Calculated properties

compound & system & method & remark & Si-As bond length of the newly formed bond in the product [Å] & H-As bond length of the newly formed bond in the product [Å] \\
\hline
clean GaAs(001)-c(4×4)β surface & reaction SiH4(g) → SiH3* + H* (dissociative adsorption) at the two atoms of one dimer (bare As and bare As), at the center dimer of a dimer block, 1.28 nm² supercell & r²SCAN+rVV10 & other bonds change too & 2.37 & 1.56 \\